crystal	symmetry	system	theory	result
ReIr	#187	-	r²SCAN	magnitude of e²qQ/h at the Ir site 274 MHz; frequency of the uppermost Ir NQR line 137 MHz
FeCo5	#189	-	r2SCAN+SOC	local orbital moment on Fe for spin quantisation along the c axis 0.073 μ_B; Fe orbital moment for magnetization along the a axis 0.069 μ_B
SiO2(100) [I-42d]/SrO(100)	-	-	r2SCAN+rVV10	interface separation energy 0.78 J m⁻²; interface dipole barrier 1.83 eV
La2SiO5	#15	electron transport	r2SCAN+SOC	Seebeck coefficient at 300 K and a carrier concentration of 1e+21 cm⁻³ -1 μV K⁻¹